Calculated properties

(110)-oriented InRhRuTi surface (space group F-43m, #216), 8.8 Å film | N12 | workfunction: 4.1 eV
(11-20)-oriented Ga₂Zn₂YSr surface (space group P-3m1, #164), 8.9 Å film | DFT (PBEsol) | near-Fermi-level density of states (DOS, window half-width ≈ 0.2 eV): 0.682 states/eV per atom